With PBEsol+D3(BJ), we obtain for Ba<sub>2</sub>HfSe<sub>4</sub> (#139) ((001) in-plane biaxial strain of +1%) (remark: without LO-TO splitting) a highest zone-center phonon frequency of 245 cm⁻¹.

Calculations on Hg<sub>3</sub>SSe<sub>2</sub> (#156) (under an applied pressure of 8 GPa) with r2SCAN meta-GGA (remark: without LO-TO splitting) yield a highest zone-center phonon frequency of 312 cm⁻¹.

Calculations on Na<sub>2</sub>InGaH<sub>4</sub> (#38) (under uniaxial strain of +1.6% in the [001] direction) with PET-OMat-S (machine-learned potential) (remark: without LO-TO splitting) yield a highest zone-center phonon frequency of 1585 cm⁻¹.

Calculations on LaTeF (#187) with DFT (PBEsol) (remark: without LO-TO splitting) yield a highest zone-center phonon frequency of 260 cm⁻¹.

Calculations on Cd<sub>3</sub>ZnS<sub>2</sub>Te<sub>2</sub> (#156) (under an applied pressure of 3 GPa) with PET-MAD-S 1.6 (machine-learned potential) (remark: without LO-TO splitting) yield a highest zone-center phonon frequency of 321 cm⁻¹.

With r2SCAN meta-GGA, we obtain for KAlSe<sub>2</sub> (#140) (remark: without LO-TO splitting) a highest zone-center phonon frequency of 410 cm⁻¹.

With DFT (PBEsol), we obtain for InAl2N3 (P3m1) (at 1.5 GPa) (remark: without LO-TO splitting) a highest zone-center phonon frequency of 788 cm⁻¹.

Calculations on BaWAs3 (C2/m) (at 4.5 GPa) with PET-OMAD-S (machine-learned potential) (remark: without LO-TO splitting) yield a highest zone-center phonon frequency of 301 cm⁻¹.

With DFT (PBEsol), we obtain for Mg<sub>3</sub>SSe<sub>2</sub> (#71) (remark: without LO-TO splitting) a highest zone-center phonon frequency of 260 cm⁻¹.

Calculations on MgHfPtZn (#216) ((001) in-plane biaxial strain of +0.75%) with MACE-MPA-0 (machine-learned potential) (remark: without LO-TO splitting) yield a highest zone-center phonon frequency of 257 cm⁻¹.

With LDA+SOC, we obtain for FrNbN<sub>2</sub> (#227) (remark: without LO-TO splitting) a highest zone-center phonon frequency of 1086 cm⁻¹.

With SevenNet-0 (machine-learned potential), we obtain for CaNbB<sub>4</sub> (#191) (remark: without LO-TO splitting) a highest zone-center phonon frequency of 704 cm⁻¹.